Simulation summary

compound & space group & case & functional & density of states within about 0.4 eV of the Fermi level [states/eV per atom] \\
\hline
Pd12AuBi3 & P4/mmm & Pt atom occupying a Pd lattice site (Pt_Pd) (site 2 of 5), 1 in every 24 substituted & r2SCAN+SOC & 0.511 \\